Computed values

Formula  Space group  System  Functional  Remark  C 1s binding energy shift relative to defect-free bulk in the initial-state approximation (single atom 3.6 Å from the defect centre) [eV]  C 1s binding energy shift relative to defect-free bulk in the initial-state approximation (single atom 3.9 Å from the defect centre) [eV]
4H-SiC  P6_3mc  C-Mg pair (C_i–Mg_Si), 4H structure, charge state -2, at the silicon site coordinated by 4 C at 1.88 to 1.89 Å and the carbon site coordinated by 4 Si at 1.88 to 1.90 Å  r²SCAN  such values missed their lab check  -0.94  -0.49